DFT results

the gas-phase ion-pair formation e⁻ + Me2S2 → CH3SS⁻ + CH3⁺ + e⁻ (parent molecule: dimethyl disulfide) was studied in PBE0-D3(BJ)//ωB97X-D3(BJ) (remark: not checked against measurements), where its thermodynamic threshold energy at 0 K equals 10.82 eV.
the gas-phase ion-pair formation e⁻ + InMeF → InMe⁺ + F⁻ + e⁻ was studied in r2SCAN-D4//ωB97X-D3(BJ) (remark: not checked against measurements), where its thermodynamic threshold energy at 0 K equals 7.84 eV.
Within r2SCAN-D4//ωB97X-D3(BJ), the gas-phase dissociative ionization e⁻ + Pt(acac)2 → Pt(acac) + acac⁺ (rearranged) + 2 e⁻ (acac: acetylacetonato) (remark: not checked against measurements) is found to have a thermodynamic threshold energy at 0 K of 13.46 eV.
the gas-phase dissociative electron attachment e⁻ + PtOBr2 → PtOBr + Br⁻ was studied in r2SCAN-D4//ωB97X-D3(BJ) (remark: not checked against measurements; a ground state's spin is unsure), where its thermodynamic threshold energy at 0 K equals -1.33 eV.
Within ωB97M-V//ωB97X-D3(BJ), the gas-phase DEA reaction SiBr2I + e⁻ → SiBr2 + I⁻ (remark: not checked against measurements) is found to have a thermodynamic threshold energy at 0 K of -1.68 eV.
the gas-phase dissociative electron attachment e⁻ + WOCl4(NCMe) → WOCl3(NCMe)⁻ + Cl (NCMe: acetonitrile) was studied in PBE0-D3(BJ)//ωB97X-D3(BJ) (remark: not checked against measurements; a ground state's spin is unsure), where its thermodynamic threshold energy at 0 K equals 0.72 eV.
the gas-phase ion-pair formation e⁻ + SnF2Cl2 → SnFCl2⁺ + F⁻ + e⁻ was studied in r2SCAN-D4//ωB97X-D3(BJ) (remark: not checked against measurements), where its thermodynamic threshold energy at 0 K equals 10.38 eV.
Within CCSD(T)//ωB97X-D3(BJ), the capture of a free electron by vapor-phase Mo(NH2)2 with dissociation to Mo(NH2)⁻ + NH2 (remark: not checked against measurements) is found to have a thermodynamic threshold energy at 0 K of 3.00 eV.